First-principles data

crystal, symmetry, case, functional, remark, result
4H-silicon carbide, P63mc, Al at the Si position paired with the F interstitial, DFT-HSE06, at or just beyond a band edge in HSE06, ε(+/0) − Ev -0.06 eV; Ec − ε(+/0) 3.20 eV
orthorhombic perovskite lanthanum yttrium oxide, -, "(100) slab, top layer 2 O, then LaO, from the bulk band edges", DFT-HSE06, -, ionization potential (IP) 6.40 eV
NiPdF6, R-3, "F migration by the vacancy mechanism, charge: -1, path: the easiest", HSE06 on a learned potential's paths, -, migration energy barrier 1.08 eV
Y2RuZn, P4/mmm, "(102) slab, top layer Y, then RuZn", DFT-r2SCAN, -, direction-averaged surface stress (tensile positive) 1.4 N/m
magnesium orthosilicate (Mg2SiO4), Cmc21, -, r2SCAN with HSE06 band edges, -, Fermi-level limit for hole doping measured upward from the top of the valence band 1.33 eV
δ′-strontium metasilicate, P21/c, "vacancy on the Si sublattice, on the 4e position, fractional coordinates 0.16, 0.09, 0.41", r2SCAN with HSE06 band edges, -, ε(-/2-) − Ev 3.51 eV; Ec − ε(-/2-) 3.00 eV; ε(2-/3-) − Ev 3.60 eV; Ec − ε(2-/3-) 2.91 eV; ε(3-/4-) − Ev 4.01 eV; Ec − ε(3-/4-) 2.50 eV
Zr6FeGa2, P-62m, "(10-10) slab, top layer Zr, then Ga", DFT-r2SCAN, -, direction-averaged surface stress (tensile positive) -0.4 N/m
Ga2Ti7O6, C2/m, -, DFT-r2SCAN, -, V/N 11.8 A^3/atom